DFT results

| Formula | Space group | System | Method | Result |
|---|---|---|---|---|
| Hf₂InB | P6₃/mmc | partner: Zn(0001) | DFT (r2SCAN) | work of adhesion Wad on Zn(0001) (r2SCAN) 2.60 J m⁻²; Wad/W_coh with Zn(0001) (r2SCAN) 3.35 |
| L12 Ti₃Al | - | partner: Zn(0001), face: (1 1 1) | DFT (r2SCAN) | work of adhesion Wad on Zn(0001) (r2SCAN) 2.21 J m⁻²; Wad/W_coh with Zn(0001) (r2SCAN) 2.84; interfacial energy with Zn(0001) (r2SCAN) 0.26 J m⁻² |